Calculations on Al on B's site in zinc-blende BP in F-43m (neutral, 1e20 defects/cm³) with r²SCAN + T-matrix and Boltzmann transport (remark: this method missed its lab check) yield a κ_lat at 300 K with the defects modeled as pure mass disorder of 367 W/m-K and a phonon thermal conductivity at 300 K with defect-induced force-constant changes but no mass difference of 265 W/m-K.
With PBEsol (partly with r²SCAN force constants) + T-matrix and Boltzmann transport, we obtain for gallium-site arsenic in monoclinic gallium oxide (neutral defects on octahedrally coordinated Ga sites at 1×10²⁰ cm⁻³, orientation-averaged) (remark: the same calculation in r2SCAN missed its lab check) a lattice thermal conductivity κL at 300 K for a boundary mean free path of 20 nm of 5.33 W/m-K, a lattice thermal conductivity κL at 300 K for a boundary mean free path of 100 nm of 8.49 W/m-K and a lattice thermal conductivity κL at 300 K for a boundary mean free path of 1000 nm of 12.8 W/m-K.
Calculations on Zn on Si's site in beta-Si3N4 in P63/m (charge -2, no free-carrier scattering, 1e20 defects/cm³, averaged over directions) with HSE06 (partly with r²SCAN force constants) + T-matrix and Boltzmann transport (remark: the same calculation in r2SCAN missed its lab check on dopants that give free carriers; may not be converged in the phonon mesh; this method makes the pure crystal's conductivity far too high) yield a κ_lat at 300 K with the defects modeled as pure mass disorder of 133 W/m-K.
With PBEsol (partly with r²SCAN force constants) + T-matrix and Boltzmann transport, we obtain for hafnium-site tin in baddeleyite-type hafnium oxide (uncharged defects at 1E20/cm3, mean over crystal directions) (remark: the same calculation in r2SCAN missed its lab check; the host's anharmonic force constants fit less well than usual) a κ_lat at 300 K with the defects modeled as pure mass disorder of 12.9 W/m-K and a phonon thermal conductivity at 300 K with defect-induced force-constant changes but no mass difference of 12.6 W/m-K.
With PBEsol (partly with r²SCAN force constants) + T-matrix and Boltzmann transport, we obtain for nitrogen-site phosphorus in aluminum nitride (AlN) (1 × 10²⁰ cm⁻³ defects in the +1 charge state, 1 unpaired electron each, excluding scattering by free carriers) (remark: the same calculation in r2SCAN missed its lab check on dopants that give free carriers; the defect's scattering is probably a little low; leaves out scattering by the defect's spin or reorientation; sensitive to a small gap between the defect's levels) a lattice thermal conductivity perpendicular to the c axis at 300 K of 94.2 W/m-K and a κL ∥ c at 300 K of 90.1 W/m-K.
With HSE06 (partly with r²SCAN force constants) + T-matrix and Boltzmann transport, we obtain for indium-site phosphorus in indium arsenide (InAs) (charge state +2, free-carrier scattering neglected) (remark: the same calculation in r2SCAN missed its lab check on dopants that give free carriers; the defect's scattering is probably a little low) a lattice thermal conductivity at 300 K for a defect concentration of 1 × 10¹⁷ cm⁻³ of 27.2 W/m-K, a phononic thermal conductivity at 300 K with 1 × 10¹⁸ defects per cubic centimeter of 27.0 W/m-K, a κ_lat(300 K) at a defect concentration of 1×10¹⁹ cm⁻³ of 25.4 W/m-K, a lattice heat conductivity for 1 × 10²⁰ defects per cubic centimetre at 300 K of 18.3 W/m-K and a 300 K lattice thermal conductivity at a defect density of 1E21 cm-3 of 8.76 W/m-K.
Calculations on aluminum-site beryllium in aluminum arsenide (AlAs) (charge state -1, free-carrier scattering neglected) with PBEsol (partly with r²SCAN force constants) + T-matrix and Boltzmann transport (remark: the same calculation in r2SCAN missed its lab check on dopants that give free carriers; the defect's scattering is probably a little low) yield a lattice thermal conductivity at 300 K for a defect concentration of 1 × 10¹⁷ cm⁻³ of 70.5 W/m-K, a phononic thermal conductivity at 300 K with 1 × 10¹⁸ defects per cubic centimeter of 70.3 W/m-K, a κ_lat(300 K) at a defect concentration of 1×10¹⁹ cm⁻³ of 68.5 W/m-K, a lattice heat conductivity for 1 × 10²⁰ defects per cubic centimetre at 300 K of 57.0 W/m-K and a 300 K lattice thermal conductivity at a defect density of 1E21 cm-3 of 31.6 W/m-K.
Calculations on silicon-site aluminum in zinc blende Ge0.5Si0.5 in F-43m, No. 216 (ordered cell, defect charge -1, defect density 1e20 cm⁻³, scattering by free carriers not included) with r²SCAN + T-matrix and Boltzmann transport (remark: this method missed its lab check on dopants that give free carriers; the change in the bonds probably reaches beyond the atoms calculated; the real, disordered material conducts heat much less well) yield a κ_lat at 300 K with the defects modeled as pure mass disorder of 128 W/m-K and a phonon thermal conductivity at 300 K with defect-induced force-constant changes but no mass difference of 97.1 W/m-K.
Calculations on indium-site magnesium in bixbyite indium oxide (In(C2) site, q = +1, without phonon-carrier scattering) with r²SCAN + T-matrix and Boltzmann transport (remark: this method missed its lab check on dopants that give free carriers; the defect's scattering is probably a little low) yield a lattice thermal conductivity at 300 K for a defect concentration of 1 × 10¹⁷ cm⁻³ of 13.4 W/m-K, a phononic thermal conductivity at 300 K with 1 × 10¹⁸ defects per cubic centimeter of 13.4 W/m-K, a κ_lat(300 K) at a defect concentration of 1×10¹⁹ cm⁻³ of 13.2 W/m-K, a lattice heat conductivity for 1 × 10²⁰ defects per cubic centimetre at 300 K of 11.5 W/m-K and a 300 K lattice thermal conductivity at a defect density of 1E21 cm-3 of 6.95 W/m-K.
With PBEsol (partly with r²SCAN force constants) + T-matrix and Boltzmann transport, we obtain for magnesium-site lanthanum in magnesium oxide (MgO) (defects of charge +1 at 1 × 10²⁰ cm⁻³, no scattering by free electrons or holes) (remark: the same calculation in r2SCAN missed its lab check on dopants that give free carriers; the defect's scattering is probably a little low) a phonon thermal conductivity at 300 K with defect-induced force-constant changes but no mass difference of 38.3 W/m-K.
Calculations on indium-site cadmium in indium phosphide (InP) (defects of charge -1 at 1 × 10²⁰ cm⁻³, no scattering by free electrons or holes) with PBEsol (partly with r²SCAN force constants) + T-matrix and Boltzmann transport (remark: the same calculation in r2SCAN missed its lab check on dopants that give free carriers; the defect's scattering is probably a little low) yield a phonon thermal conductivity at 300 K with defect-induced force-constant changes but no mass difference of 37.2 W/m-K.
With PBEsol (partly with r²SCAN force constants) + T-matrix and Boltzmann transport, we obtain for nitrogen-site sulfur in gallium nitride (GaN) (defect charge +1, conc. 1E20 cm-3, w/o free-carrier scattering, directional avg.) (remark: the same calculation in r2SCAN missed its lab check on dopants that give free carriers; the defect's scattering is probably a little low) a lattice thermal conductivity κL at 300 K for a boundary mean free path of 20 nm of 16.8 W/m-K, a lattice thermal conductivity κL at 300 K for a boundary mean free path of 100 nm of 39.7 W/m-K and a lattice thermal conductivity κL at 300 K for a boundary mean free path of 1000 nm of 84.2 W/m-K.